Simulation summary

- Ba2AgGa4Ge3 (P-4m2), neutral Ba vacancy, 30-atom cell, from the pure elements: LDA (remark: doubtful: it includes the strain energy of another functional's geometry) energy of formation 3.47 eV
- CdHg2Zn2Se5 (Imm2), (010) surface, 6.3 Å film: HISS IP 6.07 eV
- Cu₂LaSb₂ (Cmme), Cd-on-Sb substitution (4-fold site), 1 in 12: r²SCAN lattice parameter a 6.445 Å, lattice parameter b 6.451 Å, c lattice constant 10.45 Å, ⟨d⟩ from the doped site to its 4 NNs 2.649 Å, per-atom volume change ΔV/V0 -1.054 %
- PtRh₂V(100) surface (Ama2), 6.5 Å film: GGA-PBEsol density of electronic states g(E) within roughly 0.2 eV on either side of the Fermi level 1.318 states/eV per atom